At the LAK level, ilmenite cadmium metastannate shows a theoretical band gap of 2.0 eV. When CdSnO3 (R-3) is measured, the band gap is 3.07 eV (ilmenite).